{"compound": "bare GaAs(110)", "system": "surface As atom (bonded to 3 Ga, and to W of the adsorbate; 0.2 Å below the adsorbate-free surface's top heavy atom) beside intact adsorbed WF6, coverage 0.74 per nm²", "method": "r²SCAN ΔSCF on r²SCAN+rVV10 geometries", "remark": "its lab check passed, but had no case like this; its calibration, in a metal, may not carry over", "core-level As 3d5/2 binding energy (from the vacuum level of the adsorbate-free surface, calibrated to one measured line) [eV]": 45.92}
{"compound": "bare Cu(111)", "system": "As atom (bonded to 3 C, and to Cu of the surface) of intact adsorbed AsMe3, coverage 1.14 per nm²", "method": "r²SCAN ΔSCF on r²SCAN+rVV10 geometries", "remark": "its lab check passed, but had no case like this; its calibration, in a metal, may not carry over", "core-level As 3d5/2 binding energy (from the Fermi level, calibrated to one measured line) [eV]": 42.49}
{"compound": "bare InAs(110)", "system": "surface As atom (bonded to H and 3 In; 0.4 Å below the adsorbate-free surface's top heavy atom) beside the adsorbed product of the step H2O → OH* + H* (H2O dissociates at a bond to H), coverage 0.64 per nm²", "method": "r²SCAN ΔSCF on r²SCAN+rVV10 geometries", "remark": "its lab check passed, but had no case like this; its calibration, in a metal, may not carry over; the product may have lower forms", "core-level As 3d5/2 binding energy (from the vacuum level of the adsorbate-free surface, calibrated to one measured line) [eV]": 45.95}